First-principles data

Ga at an Hf site in a-Hf41Si11N48, averaged over sites; PBEsol on r2SCAN geometries (remark: not checked against measurements; a learned potential made the glass; some hops end in hardly any well; sites were chosen for an easy hop of the host's atom); E_m into a neighbouring V_Hf 0.48 eV